Formula	Space group	System	Theory	Remark	Result
GaInSr2O5	Cmc21, #36	conduction electrons	r²SCAN with spin–orbit coupling	-	absolute Seebeck coefficient S(T = 900 K) at doping level N = 1e+18 cm⁻³ -497 uV/K; absolute Seebeck coefficient S(T = 900 K) at doping level N = 1e+19 cm⁻³ -301 uV/K; absolute Seebeck coefficient S(T = 900 K) at doping level N = 1e+20 cm⁻³ -129 uV/K
CuSrSF	P4/nmm, #129	hole transport	r²SCAN with spin–orbit coupling	-	absolute Seebeck coefficient S(T = 900 K) at doping level N = 1e+18 cm⁻³ 755 uV/K; absolute Seebeck coefficient S(T = 900 K) at doping level N = 1e+19 cm⁻³ 557 uV/K; absolute Seebeck coefficient S(T = 900 K) at doping level N = 1e+20 cm⁻³ 359 uV/K; absolute Seebeck coefficient S(T = 900 K) at doping level N = 1e+21 cm⁻³ 162 uV/K
orthorhombic CdKF3	Pnma, #62	conduction electrons	HSE06 with spin–orbit coupling	-	absolute Seebeck coefficient S(T = 900 K) at doping level N = 1e+18 cm⁻³ -545 uV/K; absolute Seebeck coefficient S(T = 900 K) at doping level N = 1e+19 cm⁻³ -348 uV/K; absolute Seebeck coefficient S(T = 900 K) at doping level N = 1e+20 cm⁻³ -164 uV/K
BaSb3	C2/m	holes	HSE06 with spin–orbit coupling	-	absolute Seebeck coefficient S(T = 900 K) at doping level N = 1e+18 cm⁻³ -5 uV/K; absolute Seebeck coefficient S(T = 900 K) at doping level N = 1e+19 cm⁻³ -4 uV/K; absolute Seebeck coefficient S(T = 900 K) at doping level N = 1e+20 cm⁻³ 3 uV/K; absolute Seebeck coefficient S(T = 900 K) at doping level N = 1e+21 cm⁻³ 18 uV/K
InGa2F9	P321	electrons	HSE06 with spin–orbit coupling	-	absolute Seebeck coefficient S(T = 900 K) at doping level N = 1e+18 cm⁻³ -551 uV/K; absolute Seebeck coefficient S(T = 900 K) at doping level N = 1e+19 cm⁻³ -354 uV/K; absolute Seebeck coefficient S(T = 900 K) at doping level N = 1e+20 cm⁻³ -170 uV/K
Sn9TiO20	C2/m, #12	conduction electrons	HSE06 with spin–orbit coupling	-	absolute Seebeck coefficient S(T = 900 K) at doping level N = 1e+18 cm⁻³ -471 uV/K; absolute Seebeck coefficient S(T = 900 K) at doping level N = 1e+19 cm⁻³ -277 uV/K; absolute Seebeck coefficient S(T = 900 K) at doping level N = 1e+20 cm⁻³ -114 uV/K
BaYAuTeSe2	Cmcm	holes	HSE06 with spin–orbit coupling	-	absolute Seebeck coefficient S(T = 900 K) at doping level N = 1e+18 cm⁻³ 599 uV/K; absolute Seebeck coefficient S(T = 900 K) at doping level N = 1e+19 cm⁻³ 402 uV/K; absolute Seebeck coefficient S(T = 900 K) at doping level N = 1e+20 cm⁻³ 211 uV/K; absolute Seebeck coefficient S(T = 900 K) at doping level N = 1e+21 cm⁻³ 71 uV/K
SrMgS2O8	R-3, #148	conduction electrons	r²SCAN with spin–orbit coupling	-	absolute Seebeck coefficient S(T = 900 K) at doping level N = 1e+18 cm⁻³ -546 uV/K; absolute Seebeck coefficient S(T = 900 K) at doping level N = 1e+19 cm⁻³ -350 uV/K; absolute Seebeck coefficient S(T = 900 K) at doping level N = 1e+20 cm⁻³ -168 uV/K
kravtsovite (Ag2PdS)	-	conduction electrons	r²SCAN with spin–orbit coupling	The undoped crystal's own electrons and holes change the coefficient by 10 μV/K or more up to 10²¹ per cm³ at 300 K, up to 10²¹ at 600 K and up to 10²¹ at 900 K, and the second set's often at heavier doping and lower temperature too. Those values hang on the overlap, and on giving electrons and holes the same relaxation time. r2SCAN can close a real gap. HSE06 gives these bands no gap	absolute Seebeck coefficient S(T = 900 K) at doping level N = 1e+18 cm⁻³ -7 uV/K; absolute Seebeck coefficient S(T = 900 K) at doping level N = 1e+19 cm⁻³ -7 uV/K; absolute Seebeck coefficient S(T = 900 K) at doping level N = 1e+20 cm⁻³ -8 uV/K; absolute Seebeck coefficient S(T = 900 K) at doping level N = 1e+21 cm⁻³ -23 uV/K
SnHgAg2TeS3	Cm, #8	conduction electrons	HSE06 with spin–orbit coupling	-	absolute Seebeck coefficient S(T = 900 K) at doping level N = 1e+18 cm⁻³ -303 uV/K; absolute Seebeck coefficient S(T = 900 K) at doping level N = 1e+19 cm⁻³ -196 uV/K; absolute Seebeck coefficient S(T = 900 K) at doping level N = 1e+20 cm⁻³ -78 uV/K
AgCsCl2	P4/nmm, #129	hole transport	r²SCAN with spin–orbit coupling	-	absolute Seebeck coefficient S(T = 900 K) at doping level N = 1e+18 cm⁻³ 776 uV/K; absolute Seebeck coefficient S(T = 900 K) at doping level N = 1e+19 cm⁻³ 578 uV/K; absolute Seebeck coefficient S(T = 900 K) at doping level N = 1e+20 cm⁻³ 379 uV/K; absolute Seebeck coefficient S(T = 900 K) at doping level N = 1e+21 cm⁻³ 180 uV/K
V2Ba2O7	P-1, #2	hole transport	r²SCAN with spin–orbit coupling	The holes are so heavy that they may hop rather than move in bands, which the calculation assumes	absolute Seebeck coefficient S(T = 900 K) at doping level N = 1e+18 cm⁻³ 820 uV/K; absolute Seebeck coefficient S(T = 900 K) at doping level N = 1e+19 cm⁻³ 622 uV/K; absolute Seebeck coefficient S(T = 900 K) at doping level N = 1e+20 cm⁻³ 424 uV/K; absolute Seebeck coefficient S(T = 900 K) at doping level N = 1e+21 cm⁻³ 226 uV/K